Calculated properties

Calculations on Sb$_{16}$S$_3$F$_{42}$ in P1, #1 with HSE06 yield a theoretical bandgap of 4.0 eV.

With r²SCAN+rVV10, we obtain for Sn$_2$Cd$_3$TeI$_4$Br$_4$ in P-3m1, #164 a theoretical bandgap of 0.7 eV.

With HSE06+D3, we obtain for CdHgSO$_3$F$_4$ in P2$_1$, #4 a theoretical min. direct gap of 3.09 eV, a theoretical band gap in the presence of spin-orbit coupling of 2.71 eV, a ρ of 5.82 g/cm3 and an energy above the lowest-energy combination of other phases of 37 meV per atom.

Calculations on Ti$_4$Zr$_3$N$_8$ in R-3m, #166 with the RPA on the volume (on r²SCAN's orbitals) yield a V$_{RPA}$ of 11.08 Å³/atom.

Calculations on Pd19Tl5 in Pmm2 with r2SCAN yield a formation enthalpy of -0.2 eV atom⁻¹.

With r2SCAN, we obtain for Be2SiS2Cl4 in Ibam a V/N of 25 Å³/atom.

Calculations on a (111)-oriented surface of Pt$_2$Y$_2$O$_7$ in Fd-3m, #227 with r2SCAN (remark: may be polar) yield a γ$_{surf}$ of 1.7 J/m².

With r2SCAN, we obtain for KLi2VSi4O12 in C2 a net magnetization of 0.0 μB/atom.

Calculations on Rh$_2$HgSe$_4$ in Fd-3m, #227 with r²SCAN+rVV10 yield a formation enthalpy of -0.5 eV atom⁻¹.

With r2SCAN, we obtain for Pt$_2$YCa in P4/mmm, #123 a formation enthalpy of -1.1 eV atom⁻¹.

Calculations on Ca15Eu(O2)16 in I4/mmm with r2SCAN yield a theoretical bandgap of 0.3 eV.

With RPBE, we obtain for the (010) surface of Sc5Se6S2 in P21 a H adsorption energy (RPBE) of 0.26 eV.

With r2SCAN, we obtain for a (111)-oriented surface of Ni$_4$GeP in Pnma, #62 (no spin) a γ$_{surf}$ of 1.4 J/m².

Calculations on Au$_4$Ta$_3$Ti$_6$C$_6$ in R-3m, #166 with r2SCAN yield a V/N of 13 Å³/atom.

With HSE06, we obtain for MgAlO(BO3) in Pmc21 a theoretical min. direct gap of 5.96 eV.

Calculations on RuHg$_7$Mg$_8$Se$_8$S$_8$ in Cm, #8 with r²SCAN+rVV10 yield a V/N of 25 Å³/atom.

Calculations on Mo$_3$NaSe$_3$ in Pnma, #62 with r²SCAN+rVV10 yield a V/N of 22 Å³/atom.

With r²SCANh, we obtain for PtGe$_{23}$N$_{32}$ in R-3m, #166 a formation enthalpy of 0.0 eV atom⁻¹.

Calculations on a (061)-oriented surface of ScLa$_5$ in Cmcm, #63 with LDA yield a γ$_{surf}$ of 0.9 J/m².

With r2SCAN, we obtain for Al$_{31}$AgO$_{48}$ in R3, #146 a ρ of 4.13 g/cm3, an energy above the lowest-energy combination of other phases of 28 meV per atom and an energy of cohesion of 6.32 eV atom⁻¹.

With r²SCAN+rVV10, we obtain for LiVO2(OH)2 in C2 a V/N of 10 Å³/atom.

With r2SCAN, we obtain for IrFeSc$_4$CsTe$_2$ in P4/mmm, #123 a surface energy of the most stable facet and termination of 0.24 J/m² and an electron work function for the energetically most favorable surface orientation and termination of 1.06 eV.

Calculations on CdAl2SnN4 in Pc with r²SCAN+rVV10 yield a K$_0$ of 174 GPa.

With r2SCAN, we obtain for H$_2$Si$_4$C$_4$O in R-3m, #166 a ρ of 2.67 g/cm3, an energy above the lowest-energy combination of other phases of 39 meV per atom and an energy of cohesion of 5.77 eV atom⁻¹.